Simulation summary

MgHg$_{3}$Te$_{4}$ (space group R3m), (11$\bar{2}$0) surface, 11.5 Å film by DFT (r2SCAN) => E$_{vac}$ − E$_{VBM}$ 5.27 eV
MgLa$_{2}$HfO$_{6}$ (space group R$\bar{3}$), (11$\bar{2}$0) surface, 5.7 Å film by HISS => E$_{vac}$ − E$_{VBM}$ 6.96 eV
MgCuP (space group F$\bar{4}$3m), (110) surface, 4.1 Å film by optB88-vdW => E$_{vac}$ − E$_{VBM}$ 3.59 eV
Ga$_{2}$TeS (space group P$\bar{3}$m1), 2D form, 1 layer by TM (remark: doubtful) => E$_{vac}$ − E$_{VBM}$ 4.84 eV
SrMgZn$_{2}$F$_{8}$ (space group Cmmm), (010) surface, 3.5 Å film by vdW-DF => E$_{vac}$ − E$_{VBM}$ 6.67 eV
AcZnAsO (space group P4/nmm), (101) surface, 3.8 Å film by DFT (PBEsol) => E$_{vac}$ − E$_{VBM}$ 3.72 eV
Cs$_{5}$HF$_{4}$ (space group I4/m), (110) surface, 20.1 Å film by DFT (PBEsol) => E$_{vac}$ − E$_{VBM}$ 3.01 eV
AuAlS$_{2}$ (space group C2/c), (001) surface, 14.6 Å film by mTASK => E$_{vac}$ − E$_{VBM}$ 5.60 eV
Ge$_{2}$SeTe (space group R3m), (11$\bar{2}$0) surface, 8.2 Å film by SCAN => E$_{vac}$ − E$_{VBM}$ 4.95 eV
PbGe2Br6 (space group C2/m), sheet, 3 layers by HISS => E$_{vac}$ − E$_{VBM}$ 7.44 eV
Ba2PbF6 (space group Immm), (001) surface, 19.2 Å film by DFT (PBEsol) => E$_{vac}$ − E$_{VBM}$ 5.23 eV
BiF$_{3}$ (space group Cmcm), (100) surface, 9.5 Å film by DFT (r2SCAN) => E$_{vac}$ − E$_{VBM}$ 7.32 eV
RbK3Na2As2 (rubidium potassium sodium arsenide) (space group P3m1, no. 156), (11-20) face, 8.0 Å thick by HISS => E$_{vac}$ − E$_{VBM}$ 2.58 eV
LiMgCl$_{2}$Br (space group P2$_{1}$/m), (010) surface, 7.5 Å film by DFT (PBEsol) => E$_{vac}$ − E$_{VBM}$ 7.63 eV
In$_{2}$ZrF$_{6}$ (space group C2/m), (010) surface, 11.6 Å film by hybrid DFT (HSE06) => E$_{vac}$ − E$_{VBM}$ 6.96 eV
CdO (space group I4/mcm), (101) surface, 8.0 Å film by DFT (r2SCAN) => E$_{vac}$ − E$_{VBM}$ 5.48 eV
VNbO$_{4}$ (space group I4$_{1}$/a), (001) surface, 10.1 Å film by DFT (r2SCAN) => E$_{vac}$ − E$_{VBM}$ 4.90 eV
Mg$_{2}$SeTe (space group R3m), (11$\bar{2}$0) surface, 10.9 Å film by hybrid DFT (HSE06) => E$_{vac}$ − E$_{VBM}$ 6.27 eV
BeSnSb$_{2}$ (space group I$\bar{4}$2d), (110) surface, 14.9 Å film by v2-sregTM => E$_{vac}$ − E$_{VBM}$ 4.66 eV
Bi$_{2}$S$_{2}$Se (space group Immm), (010) surface, 5.5 Å film by TM => E$_{vac}$ − E$_{VBM}$ 5.35 eV
MgZn$_{3}$O$_{4}$, (100)-oriented slab, about 11 Å thick, with Cd for the outermost Zn by DFT (PBEsol) => E$_{vac}$ − E$_{VBM}$ 3.48 eV
(100)-oriented Zn3SSeTe surface (space group No. 44), 8.1 Å thick by rSCAN => E$_{vac}$ − E$_{VBM}$ 5.60 eV
PbI$_{2}$ (space group P3m1), 2D form, 4 layers by DFT (LDA) => E$_{vac}$ − E$_{VBM}$ 6.36 eV
Ra$_{2}$MgF$_{6}$ (space group I4/mmm), (100) surface, 6.1 Å film by DFT (r2SCAN) => E$_{vac}$ − E$_{VBM}$ 7.64 eV
AgGaTe2 (space group R3m), (11-20) surface, 4.4 Å film by DFT (PBEsol) => E$_{vac}$ − E$_{VBM}$ 5.55 eV
SrLaGaO4 (space group I4mm), (100) surface, 9.6 Å film by GAM => E$_{vac}$ − E$_{VBM}$ 4.42 eV
wurtzite BP (space group P63mc), (10-10) surface, 16.5 Å film by DFT (LDA) => E$_{vac}$ − E$_{VBM}$ 5.10 eV
NiAsS (space group Pca2$_{1}$), (100) surface, 5.6 Å film by hybrid DFT (HSE06) => E$_{vac}$ − E$_{VBM}$ 5.38 eV
(10-10)-oriented RbLi2SbBr6 surface (space group No. 148), 7.9 Å thick by DFT (r2SCAN) => E$_{vac}$ − E$_{VBM}$ 6.49 eV
Cs2CeCl6 (cesium cerium chloride) (space group Fm-3m, no. 225), (111) face, 12.2 Å thick by r2SCAN+D4 => E$_{vac}$ − E$_{VBM}$ 7.32 eV
Ca2ZnO3 (space group Cmc21), (100) surface, 11.2 Å film by DFT (LDA) => E$_{vac}$ − E$_{VBM}$ 3.62 eV
PbSnSe2 (space group P4/nmm), (100) surface, 4.4 Å film by HISS => E$_{vac}$ − E$_{VBM}$ 5.28 eV